Within DD-r2SCAN, Vac_Ti in anatase (titanium dioxide) (N↑ − N↓ equivalent to 1 μB at q = -1 and 0 μB at q = -2, higher-lying local minimum at q = -1) (remark: one charge is never the lowest (negative U); the carrier changes its orbital on the way; such barriers missed their lab check, and real ones can be far lower) is found to have a classical electron trapping barrier from configuration-coordinate potential energy curves, defect charge -1 before capture of 0.00 eV and a Marcus barrier for electron capture in charge state -1 of 0.01 eV.
Ga on Si's site next to interstitial Cr in diamond cubic Si in Fd-3m (net spin 4 μB at charge +1 and 5 μB at charge 0) was studied in DD-r2SCAN (remark: the carrier changes its orbital on the way; from an extrapolated curve; such barriers missed their lab check, and real ones can be far lower), where its classical barrier for hole capture at charge state 0 (configuration-coordinate diagram) equals 0.14 eV.
Within r²SCAN, Sc_Al–H_i in 2H-aluminum nitride (spin magnetic moments of 1 and 0 μB in charge states 0 and -1, respectively) (remark: one charge is never the lowest (negative U); such barriers missed their lab check, and real ones can be far lower) is found to have a classical electron trapping barrier from configuration-coordinate potential energy curves, defect charge 0 before capture of 0.88 eV, a Marcus barrier for electron capture in charge state 0 of 1.29 eV, a classical barrier for hole capture at charge state -1 (configuration-coordinate diagram) of 0.23 eV and a Marcus barrier for hole capture in charge state -1 of 0.07 eV.
Within r²SCAN, Ga on Si's site next to a vacancy of Ge in zinc-blende SiGe in F-43m (an ordered alloy, net spin 1 μB at charge 0 and 2 μB at charge -1) (remark: the same atoms are lower as another defect; the spin is unsure; from an extrapolated curve; such barriers missed their lab check, and real ones can be far lower) is found to have a classical electron trapping barrier from configuration-coordinate potential energy curves, defect charge 0 before capture of 0.27 eV.
Within HSE, Ge_Si–H_i in 4H-silicon carbide (quasi-cubic (k) Si site, total magnetic moment 0 μB for q = +1 and 1 μB for q = 0, metastable configuration for q = +1) (remark: one charge is never the lowest (negative U); one vibration describes it poorly; from an extrapolated curve; such barriers missed their lab check, and real ones can be far lower) is found to have a classical electron trapping barrier from configuration-coordinate potential energy curves, defect charge +1 before capture of 0.18 eV, a Marcus barrier for electron capture in charge state +1 of 0.19 eV and a Marcus barrier for hole capture in charge state 0 of 0.01 eV.
Vac_In–Vac_O in bixbyite indium oxide in Ia-3, #206 (at the In site with 6 O neighbors (average distance 2.19 Å), spin moment 1 μB in the 0 charge state and 0 μB in the -1 charge state) was studied in DD-r2SCAN (remark: one charge is never the lowest (negative U); the host also self-traps holes; from an extrapolated curve; such barriers missed their lab check, and real ones can be far lower), where its classical barrier for hole capture at charge state -1 (configuration-coordinate diagram) equals 0.20 eV.
Within r²SCAN, N_i in zinc-blende gallium arsenide (spin magnetic moments of 1 and 0 μB in charge states 0 and -1, respectively) (remark: from an extrapolated curve; such barriers missed their lab check, and real ones can be far lower) is found to have a classical barrier for hole capture at charge state -1 (configuration-coordinate diagram) of 0.20 eV.
Ni_B in boron nitride in F-43m, #216 (spin magnetic moments of 2 and 1 μB in charge states -1 and -2, respectively) was studied in r²SCAN (remark: such barriers missed their lab check, and real ones can be far lower), where its classical electron trapping barrier from configuration-coordinate potential energy curves, defect charge -1 before capture equals 0.01 eV and its Marcus barrier for electron capture in charge state -1 equals 0.01 eV.
Ge on Ga's site next to a vacancy of Ga in wurtzite GaN in P63mc (net spin 3 μB at charge +1 and 2 μB at charge 0) was studied in HSE (remark: the spin is unsure; from an extrapolated curve; such barriers missed their lab check, and real ones can be far lower), where its classical barrier for hole capture at charge state 0 (configuration-coordinate diagram) equals 0.08 eV.
Within HISS, Ag_Sn in tetragonal rutile tin dioxide (spin magnetic moments of 1 and 2 μB in charge states 0 and -1, respectively) (remark: such barriers missed their lab check, and real ones can be far lower) is found to have a classical electron trapping barrier from configuration-coordinate potential energy curves, defect charge 0 before capture of 0.38 eV, a Marcus barrier for electron capture in charge state 0 of 0.51 eV and a Marcus barrier for hole capture in charge state -1 of 0.15 eV.
Sc_Hf–Vac_O in HZO in Pc, #7 (on the O sublattice with 2 Hf and 2 Zr neighbours, average bond length 2.19 Å, total magnetization 1 μB for q = 0 and 0 μB for q = -1, in a metastable structure at q = 0) was studied in HSE (remark: such barriers missed their lab check, and real ones can be far lower), where its classical electron trapping barrier from configuration-coordinate potential energy curves, defect charge 0 before capture equals 0.13 eV and its Marcus barrier for electron capture in charge state 0 equals 0.10 eV.
Within HSE, B on Si's site next to Ge on Si's site in α-quartz SiO2 in P3221 (net spin 2 μB at charge +1 and 1 μB at charge 0, in a metastable form at charge 0) (remark: the carrier changes its orbital on the way; such barriers missed their lab check, and real ones can be far lower) is found to have a classical barrier for hole capture at charge state 0 (configuration-coordinate diagram) of 0.13 eV.
Al_Si–Vac_N in beta-silicon nitride (at the N site with 3 Si neighbors (average distance 1.73 Å), spin moment 0 μB in the 0 charge state and 1 μB in the -1 charge state) was studied in DD-r2SCAN (remark: from an extrapolated curve; such barriers missed their lab check, and real ones can be far lower), where its classical electron trapping barrier from configuration-coordinate potential energy curves, defect charge 0 before capture equals 0.56 eV.
Within r²SCAN, C_O in m-zirconia (at the O site with 3 Zr neighbors (average distance 2.09 Å), spin moment 0 μB in the +6 charge state and 1 μB in the +5 charge state) (remark: it has rearranged away from the named sites; one charge is never the lowest (negative U); an unsure charge correction; from an extrapolated curve; such barriers missed their lab check, and real ones can be far lower) is found to have a classical electron trapping barrier from configuration-coordinate potential energy curves, defect charge +6 before capture of 0.08 eV and a Marcus barrier for electron capture in charge state +6 of 0.01 eV.
Within DD-r2SCAN, Sb_In in zinc-blende indium phosphide in F-43m, #216 (spin magnetic moments of 0 and 1 μB in charge states +2 and +1, respectively) (remark: from an extrapolated curve; such barriers missed their lab check, and real ones can be far lower) is found to have a classical electron trapping barrier from configuration-coordinate potential energy curves, defect charge +2 before capture of 0.13 eV.
Within DD-r2SCAN, O_i in hexagonal lanthanum oxide (N↑ − N↓ equivalent to 0 μB at q = +2 and 1 μB at q = +1, higher-lying local minimum at q = +1) (remark: one charge is never the lowest (negative U); one vibration describes it poorly; the host also self-traps holes; such barriers missed their lab check, and real ones can be far lower) is found to have a classical barrier for hole capture at charge state +1 (configuration-coordinate diagram) of 0.37 eV.
Within HISS, As_B in cubic boron arsenide in F-43m, #216 (spin magnetic moments of 1 and 0 μB in charge states +1 and 0, respectively) (remark: from an extrapolated curve; such barriers missed their lab check, and real ones can be far lower) is found to have a classical electron trapping barrier from configuration-coordinate potential energy curves, defect charge +1 before capture of 1.56 eV.
Interstitial W in monoclinic HfO2 in P21/c (net spin 1 μB at charge +3 and 0 μB at charge +2) was studied in HSE (remark: the host also self-traps holes; from an extrapolated curve; such barriers missed their lab check, and real ones can be far lower), where its classical barrier for hole capture at charge state +2 (configuration-coordinate diagram) equals 1.50 eV.
Within r²SCAN, interstitial Mo in α-Al2O3 in R-3c (net spin 2 μB at charge +2 and 1 μB at charge +1) (remark: from an extrapolated curve; such barriers missed their lab check, and real ones can be far lower) is found to have a classical electron trapping barrier from configuration-coordinate potential energy curves, defect charge +2 before capture of 0.66 eV.
Ir on Ga's site in zinc-blende GaP in F-43m (net spin 0 μB at charge 0 and 1 μB at charge -1, in a metastable form at charge -1) was studied in HISS (remark: the spin is unsure; from an extrapolated curve; such barriers missed their lab check, and real ones can be far lower), where its classical electron trapping barrier from configuration-coordinate potential energy curves, defect charge 0 before capture equals 1.31 eV.
Within DD-r2SCAN, Pt_Mg in rock-salt magnesium oxide (spin magnetic moments of 2 and 1 μB in charge states 0 and -1, respectively) (remark: from an extrapolated curve; such barriers missed their lab check, and real ones can be far lower) is found to have a classical electron trapping barrier from configuration-coordinate potential energy curves, defect charge 0 before capture of 0.17 eV.
Within HISS, Pd_Ga in CuAu-I ordered GaInAs2 in P-4m2, #115 (spin magnetic moments of 0 and 1 μB in charge states +1 and 0, respectively) (remark: such barriers missed their lab check, and real ones can be far lower) is found to have a classical barrier for hole capture at charge state 0 (configuration-coordinate diagram) of 0.00 eV and a Marcus barrier for hole capture in charge state 0 of 0.00 eV.
Silicon-site vanadium in sinoite (disilicon dinitride oxide) (spin magnetic moments of 1 and 2 μB in charge states 0 and -1, respectively) was studied in HISS (remark: such barriers missed their lab check, and real ones can be far lower), where its classical electron trapping barrier from configuration-coordinate potential energy curves, defect charge 0 before capture equals 2.34 eV, its Marcus barrier for electron capture in charge state 0 equals 2.14 eV, its classical barrier for hole capture at charge state -1 (configuration-coordinate diagram) equals 1.50 eV and its Marcus barrier for hole capture in charge state -1 equals 1.39 eV.
Within DD-r2SCAN, S_Ge–F_i in diamond-cubic germanium in Fd-3m, #227 (spin magnetic moments of 1 and 0 μB in charge states 0 and -1, respectively) (remark: one charge is never the lowest (negative U); it has rearranged away from the named sites; one vibration describes it poorly; such barriers missed their lab check, and real ones can be far lower) is found to have a classical electron trapping barrier from configuration-coordinate potential energy curves, defect charge 0 before capture of 0.09 eV.
C_i in carbon in Fd-3m, #227 (spin magnetic moments of 0 and 1 μB in charge states 0 and -1, respectively) was studied in r²SCAN (remark: the spin is unsure; may be a broken-symmetry spin state; such barriers missed their lab check, and real ones can be far lower), where its classical electron trapping barrier from configuration-coordinate potential energy curves, defect charge 0 before capture equals 2.16 eV and its Marcus barrier for electron capture in charge state 0 equals 1.60 eV.
Mg on Zn's site next to a vacancy of O in wurtzite ZnO in P63mc (net spin 0 μB at charge +2 and 1 μB at charge +1) was studied in r²SCAN (remark: one charge is never the lowest (negative U); the pair isn't bound at some charges; from an extrapolated curve; such barriers missed their lab check, and real ones can be far lower), where its classical electron trapping barrier from configuration-coordinate potential energy curves, defect charge +2 before capture equals 0.16 eV, its Marcus barrier for electron capture in charge state +2 equals 0.17 eV and its Marcus barrier for hole capture in charge state +1 equals 0.00 eV.
Within DD-r2SCAN, Y_Zr in zircon-type ZrSiO4 (spin magnetic moments of 1 and 0 μB in charge states 0 and -1, respectively) (remark: the carrier changes its orbital on the way; from an extrapolated curve; such barriers missed their lab check, and real ones can be far lower) is found to have a classical barrier for hole capture at charge state -1 (configuration-coordinate diagram) of 0.04 eV.
Within r²SCAN, N on O's site in Cu2O in Pn-3m (net spin 1 μB at charge 0 and 0 μB at charge -1) (remark: such barriers missed their lab check, and real ones can be far lower) is found to have a classical electron trapping barrier from configuration-coordinate potential energy curves, defect charge 0 before capture of 1.04 eV, a Marcus barrier for electron capture in charge state 0 of 1.11 eV and a Marcus barrier for hole capture in charge state -1 of 0.29 eV.